First-principles data

Q: What does HSE06+D3 give for Cu$_9$Ga$_{13}$S$_{24}$ (P-4, #81)?
A: The volume is 18.9 Å³ per atom.